DFT results

C$_{10}$H$_2$F$_4$O$_2$S (P$\bar{1}$) by r²SCANh => theoretical direct band gap 4.093 eV
Sc$_2$CI$_2$ (R$\bar{3}$m), relaxed from C2/m by HSE06+D3 => theoretical direct band gap 1.925 eV, relative total energy (P$\bar{3}$m1 phase taken as zero) -0.07 meV per atom
C$_{10}$H$_{10}$O$_4$Te$_2$ (P$\bar{1}$), pressure: 0.5 GPa by DD-r²SCANH => theoretical direct band gap 4.774 eV
Sn$_2$Zr$_2$S$_5$Se$_3$ (P3m1), pressure: 8 GPa by TPSSh => theoretical direct band gap 1.581 eV
ZnLa2PbO6 (R-3) by HSE06 => theoretical direct band gap 3.034 eV, median energy of optical excitations 9.274 eV
Sn$_2$CaS$_3$ (P$\bar{3}$m1), pressure: 3 GPa by HSE06 => theoretical direct band gap 0.752 eV, median energy of optical excitations 4.219 eV
B$_2$Br$_3$I$_3$ (Pm), pressure: 4 GPa by HSE06+D3 => theoretical direct band gap 3.539 eV
SiZr$_3$SnO$_{10}$ (R3m) by HSE06 => theoretical direct band gap 3.657 eV
Hf$_2$BiScBa$_2$O$_9$ (Cmmm) by HSE06 => theoretical direct band gap 3.654 eV
Li$_6$PO$_5$Br (F$\bar{4}$3m), (001) biaxial strain, ε$_∥$ = +1.5%, ε$_⊥$ = 0 by rSCAN => theoretical direct band gap 5.914 eV
YLiCs$_2$I$_6$ (Fm$\bar{3}$m), +2% uniaxial deformation along [110] by HSE06 => theoretical direct band gap 4.046 eV, strain energy per atom 0.854 meV per atom, longitudinal stress in uniaxial tension (+) or compression (−) 0.320 GPa
TiSnSe$_4$ (P$\bar{4}$2c) by HSE06 (remark: doubtful) => theoretical direct band gap 1.078 eV
C$_{22}$H$_{12}$N$_2$O$_2$S (P$\bar{1}$), pressure: 1 GPa by HSE06+D3(BJ) => theoretical direct band gap 1.393 eV
K2NiF4-type Ca$_2$SiO$_4$ by LDA => theoretical direct band gap 5.023 eV
GaIn$_4$BN$_6$ (P3) by LDA => theoretical direct band gap 0.319 eV
La$_2$Na$_2$SbCl$_5$ (I4/mmm) by TASK => theoretical direct band gap 0.885 eV